Calculated properties

When Zr$_{2}$Ir$_{2}$Ga (#71) is calculated with r2SCAN meta-GGA, the position of the reflectivity dip is 540 nm and the reflectance at the dip is 39 %.

When HfTa$_{2}$Al$_{2}$ (#127) is calculated with r2SCAN meta-GGA, the position of the reflectivity dip is 640 nm and the reflectance at the dip is 43 %.

When BaLaPt$_{2}$Zn$_{2}$ (#164) is calculated with r2SCAN meta-GGA, the position of the reflectivity dip is 460 nm and the reflectance at the dip is 37 %.

When Y$_{2}$MgNi$_{2}$ (#127) is calculated with r2SCAN meta-GGA, the position of the reflectivity dip is 510 nm and the reflectance at the dip is 57 %.

When Y6InAl5 (Immm) is calculated with r2SCAN meta-GGA, the position of the reflectivity dip is 470 nm and the reflectance at the dip is 58 %.

When Nb3Te (Pm-3n) is calculated with r2SCAN meta-GGA, the position of the reflectivity dip is 440 nm and the reflectance at the dip is 56 %.

When Ti2Co2Zn (P4/mbm) is calculated with r2SCAN meta-GGA, the position of the reflectivity dip is 460 nm and the reflectance at the dip is 54 %.

When La3RuPt2Sn3 (P-62m) is calculated with r2SCAN meta-GGA, the position of the reflectivity dip is 420 nm and the reflectance at the dip is 44 %.

When NbMnRuSi (#216) is calculated with r2SCAN meta-GGA, the position of the reflectivity dip is 410 nm and the reflectance at the dip is 54 %.

We ran r²SCAN+rVV10 on CuIn$_{2}$Se$_{4}$ (#12) and found that its position of the reflectivity dip is 650 nm and its reflectance at the dip is 26 %.

We ran r2SCAN meta-GGA on Co2MnIn (P4/mmm) and found that its position of the reflectivity dip is 500 nm and its reflectance at the dip is 45 %.

We ran r2SCAN meta-GGA on YScAu (P-62m) and found that its position of the reflectivity dip is 490 nm and its reflectance at the dip is 43 %.